DFT results

TaVW3 in Cmcm by r2SCAN meta-GGA -> hyperbolic bandwidth 0.00 eV, average interband ε₂ between 800 and 2500 nm 36